At the DD-r2SCAN level, Pt replacing Zr in monoclinic zirconia [P2_1/c] (net magnetization 1 μB (q = -1), 0 μB (q = -2), metastable geometry for q = -1) (remark: one charge is never the lowest (negative U); the host also self-traps holes; such values missed their lab check) shows an emission width at 0 K (hole capture at charge -2) of 0.48 eV.